Calculated properties

LAK on r²SCAN geometries run on amorphous In-Ga-Zn oxide (In:Ga:Zn = 2:3:1), O atom (neighbours Ga at 1.85 Å (which has 4 O), Zn at 2.05 Å (5 O), In at 2.24 Å (6 O); 3.04 Å from the defect) at an O vacancy (charge +1; the missing O was bonded to 1 In and 2 Ga; nearest metals Ga at 1.7 Å, In at 2.1 Å, Ga at 2.3 Å, Ga at 3.2 Å and Ga at 3.7 Å) (remark: a learned potential made the glass; this form is never the stable one in HSE06) finished: s-orbital spin population in the atom's PAW sphere = 0.006 electrons, p-orbital spin population in the atom's PAW sphere = 0.049 electrons
LAK on r²SCAN geometries run on non-crystalline Ga2O3, Ga atom (neighbours O at 1.86, 1.91, 1.92, 1.92 and 2.09 Å; nearest metal Ga at 2.85 Å; 3.89 Å from the defect) at an O vacancy (charge +1; the missing O was bonded to 3 Ga; nearest metals Ga at 1.6 Å, Ga at 2.8 Å, Ga at 2.9 Å, Ga at 3.2 Å and Ga at 3.3 Å) (remark: a learned potential made the glass; this form is never the stable one in HSE06) finished: s-orbital spin population in the atom's PAW sphere = 0.001 electrons, p-orbital spin population in the atom's PAW sphere = 0.000 electrons, local d spin magnetization in the PAW sphere = 0.001 electrons
LAK on r²SCAN geometries run on amorphous GaZnO_x (Ga/Zn = 1/1), Ga atom (neighbours O at 1.81, 1.86 and 1.89 Å; nearest metal Zn at 2.54 Å; 2.2 Å from the defect) with the most spin in its sphere at an O vacancy holding one H (charge 0; as H on metal; the missing O was bonded to 1 Ga and 3 Zn; nearest metals Zn at 1.7 Å, Zn at 2.0 Å, Ga at 2.2 Å, Zn at 2.7 Å and Ga at 3.3 Å) (remark: a learned potential made the glass; this form is never the stable one in HSE06) finished: s-orbital spin population in the atom's PAW sphere = 0.079 electrons, p-orbital spin population in the atom's PAW sphere = 0.090 electrons, local d spin magnetization in the PAW sphere = 0.020 electrons
r²SCAN run on amorphous InGaZnO4 of low density (5.53 g/cm³), In atom (neighbours O at 2.12, 2.14, 2.15 and 2.37 Å; nearest metal Zn at 3.15 Å; 3.22 Å from the defect) with the most spin in its sphere at an O vacancy holding one H (charge 0; as H on metal; the missing O was bonded to 1 In, 1 Ga and 1 Zn; nearest metals Zn at 1.8 Å, In at 2.4 Å, Ga at 2.8 Å, In at 3.2 Å and Zn at 3.4 Å) (remark: a learned potential made the glass; it may ionize in a larger cell; this form is never the stable one in HSE06) finished: s-orbital spin population in the atom's PAW sphere = 0.175 electrons, p-orbital spin population in the atom's PAW sphere = 0.076 electrons, local d spin magnetization in the PAW sphere = 0.002 electrons
r²SCAN run on amorphous phase of In-Ga-Zn-O with 1:3:2 cation stoichiometry, In atom (neighbours O at 2.05, 2.12, 2.13, 2.17 and 2.29 Å; nearest metal Ga at 3.06 Å; 5.7 Å from the defect) at an O vacancy (charge +1; the missing O was bonded to 2 Ga and 2 Zn; nearest metals Zn at 1.4 Å, Ga at 1.8 Å, Zn at 2.3 Å, Ga at 2.3 Å and Ga at 3.4 Å) (remark: a learned potential made the glass; this form is never the stable one in HSE06) finished: s-orbital spin population in the atom's PAW sphere = 0.001 electrons, p-orbital spin population in the atom's PAW sphere = 0.000 electrons, local d spin magnetization in the PAW sphere = 0.000 electrons
HSE06 on r²SCAN geometries run on amorphous In-Zn oxide (In:Zn = 1:2), O atom (neighbours Zn at 1.90 Å (which has 4 O), Zn at 1.98 Å (3 O), Zn at 2.01 Å (4 O), In at 2.36 Å (6 O); 3.77 Å from the defect) at an O vacancy holding one H (charge 0; as H on metal; the missing O was bonded to 1 In and 3 Zn; nearest metals Zn at 2.0 Å, Zn at 2.2 Å, Zn at 2.3 Å, In at 2.4 Å and Zn at 2.7 Å) (remark: a learned potential made the glass; it may ionize in a larger cell; this form is never the stable one in HSE06) finished: s-orbital spin population in the atom's PAW sphere = 0.007 electrons, p-orbital spin population in the atom's PAW sphere = 0.060 electrons
HSE06 on r²SCAN geometries run on amorphous InGaO_x (In/Ga = 1/2), Ga atom (neighbours O at 1.84, 1.85 and 1.87 Å; nearest metal Ga at 2.75 Å; 1.77 Å from the defect) with the most spin in its sphere at an O vacancy (charge +1; the missing O was bonded to 2 In and 2 Ga; nearest metals Ga at 1.8 Å, In at 2.1 Å, In at 2.2 Å, Ga at 2.5 Å and Ga at 3.8 Å) (remark: a learned potential made the glass; this form is never the stable one in HSE06) finished: s-orbital spin population in the atom's PAW sphere = 0.079 electrons, p-orbital spin population in the atom's PAW sphere = 0.095 electrons, local d spin magnetization in the PAW sphere = 0.015 electrons
HSE06 on r²SCAN geometries run on amorphous GaZnO_x (Ga/Zn = 5/1), Ga atom (neighbours O at 1.81, 1.82, 1.84 and 1.92 Å; nearest metal Ga at 2.95 Å; 2.69 Å from the defect) at an O vacancy holding two H (charge +1; as unbonded H and H on metal; the missing O was bonded to 3 Ga; nearest metals Ga at 1.7 Å, Ga at 2.1 Å, Ga at 2.5 Å, Ga at 3.0 Å and Ga at 3.4 Å) (remark: a learned potential made the glass; this form is never the stable one in HSE06) finished: s-orbital spin population in the atom's PAW sphere = -0.002 electrons, p-orbital spin population in the atom's PAW sphere = -0.003 electrons, local d spin magnetization in the PAW sphere = -0.001 electrons